DFT results

Ba8Te2SeSI4 in Immm by PET-OMAD-S (machine-learned potential) => bulk modulus 33 GPa